DFT results

When tricarbonyl(2,3-dimethylbutadiene)ruthenium adsorbed on bare Mo(110) (1.12 nm² cell) is calculated with optB88-vdW//r²SCAN+rVV10 (remark: not checked against measurements), the molecular adsorption energy (negative if bound) is -4.83 eV. When (benzene)(1,3-cyclohexadiene)ruthenium adsorbed on a full inhibitor layer of (dimethylamino)trimethylsilane (bound by SiMe3(NMe2) → SiC5H14N* + ½ H2; 1.9 per nm²), less one molecule per cell, on Ru(0001) (clean surface) (1.57 nm² supercell) is calculated with r²SCAN+rVV10 (remark: not checked against measurements), the molecular adsorption energy (negative if bound) is -1.98 eV. When tetrakis(dimethylamido)molybdenum adsorbed on a full inhibitor layer of acetylacetone (enol) (bound by Hacac → C5H7O2* + ½ H2; 3.4 per nm²), less one molecule per cell, on clean TiN(100) (1.78 nm² supercell) is calculated with optB88-vdW//r²SCAN+rVV10 (remark: not checked against measurements), the molecular adsorption energy (negative if bound) is -0.83 eV. We ran ωB97M-V//r²SCAN+rVV10 on MoO2Cl2 adsorbed on a full inhibitor layer of iodoethane (bound by EtI + H* → C2H5* + HI; 4.5 per nm²), less one molecule per cell, on amorphous Al2O3 with 7.2 OH per nm² (1.11 nm² cell) (remark: not checked against measurements; one patch of a glass that a learned potential made; the slab has a lower form) and found that its molecular adsorption energy (negative if bound) is -1.23 eV. When SiH2I2 adsorbed on amorphous SiO2 surface bearing 4.1 OH groups per nm² (1.45 nm² supercell) is calculated with r²SCAN+rVV10 (remark: not checked against measurements; one patch of a glass that a learned potential made; the slab has a lower form), the molecular adsorption energy (negative if bound) is -0.70 eV. We ran HSE06-D3(BJ)//r²SCAN+rVV10 on Mo(CO)6 adsorbed on a full inhibitor layer of 2,2,6,6-tetramethyl-3,5-heptanedione (enol) (bound by Hthd + NH2* → C11H19O2* + NH3; 1.7 per nm²) on amorphous Si3N4 with surface densities of 4.3 NH2 and 4.3 NH per nm² (1.16 nm² supercell) (remark: not checked against measurements; one patch of a glass that a learned potential made; the slab has a lower form) and found that its molecular adsorption energy (negative if bound) is -0.45 eV. When MoCl5 adsorbed on a full inhibitor layer of aniline (bound by aniline + OH* → C6H6N* + H2O; 3.6 per nm²) on OH-covered wurtzite CoO(0001) (5.7 bridging OH/nm²) as a model for the native oxide on Co (1.40 nm² supercell) is calculated with optB88-vdW//r²SCAN+rVV10 (remark: not checked against measurements; includes a rearrangement of the surface; it binds more strongly between the inhibitors; the adsorbed precursor is ionized, so this holds only at about one per cell; this method nearly closes the oxide's gap), the molecular adsorption energy (negative if bound) is -1.82 eV. When RuO4 adsorbed on a full inhibitor layer of ethanol (bound by EtOH → C2H5O* + ½ H2; 4.7 per nm²) on Cu(111) (clean surface) (1.48 nm² supercell) is calculated with r²SCAN+rVV10 (remark: not checked against measurements; the inhibitors move aside, over an unknown barrier), the molecular adsorption energy (negative if bound) is -3.35 eV. When dimethylbis(methylcyclopentadienyl)hafnium adsorbed on a full inhibitor layer of (dimethylamino)trimethylsilane (bound by SiMe3(NMe2) + H* → SiC3H9* + C2H7N; 2.5 per nm²) on amorphous HfO2 surface bearing 6.7 OH groups per nm² (1.19 nm² supercell) is calculated with optB88-vdW//r²SCAN+rVV10 (remark: not checked against measurements; one patch of a glass that a learned potential made), the molecular adsorption energy (negative if bound) is -1.02 eV. We ran rev-vdW-DF2//r²SCAN+rVV10 on WCl5 adsorbed on a full inhibitor layer of butanethiol (bound by BuSH → C4H9* + S* + ½ H2; 2.7 per nm²), less one molecule per cell, on W(110) (clean surface) (1.48 nm² supercell) (remark: not checked against measurements) and found that its molecular adsorption energy (negative if bound) is -4.63 eV. When 3-hexyne adsorbed on amorphous TiO2 surface bearing 4.1 OH groups per nm² (1.46 nm² supercell) is calculated with ωB97M-V//r²SCAN+rVV10 (remark: not checked against measurements; one patch of a glass that a learned potential made), the molecular adsorption energy (negative if bound) is -0.97 eV. When dichlorobis(cyclopentadienyl)hafnium adsorbed on hydroxylated monoclinic ZrO2(-111), with 4.5 bridging OH per nm² (1.33 nm² cell) is calculated with ωB97M-V//r²SCAN+rVV10 (remark: not checked against measurements; includes a rearrangement of the surface), the molecular adsorption energy (negative if bound) is -1.76 eV. When SnCl4 adsorbed on Si(100)-(2×1), with one H on each dimer atom (1.18 nm² cell) is calculated with r²SCAN+rVV10 (remark: not checked against measurements), the molecular adsorption energy (negative if bound) is -0.38 eV. We ran optB88-vdW//r²SCAN+rVV10 on WF6 adsorbed on Co(0001) (clean surface) (0.84 nm² supercell) (remark: not checked against measurements) and found that its molecular adsorption energy (negative if bound) is -0.32 eV. We ran HSE06-D3(BJ)//r²SCAN+rVV10 on butanethiol adsorbed on (2×1)-reconstructed Si0.5Ge0.5(100) with each dimer atom capped by one H (1.22 nm² supercell) (remark: not checked against measurements; one random arrangement of the alloy) and found that its molecular adsorption energy (negative if bound) is -0.50 eV. When MoCl5 adsorbed on clean NiAl(110) (0.92 nm² supercell) is calculated with r²SCAN+rVV10 (remark: not checked against measurements), the molecular adsorption energy (negative if bound) is -3.66 eV.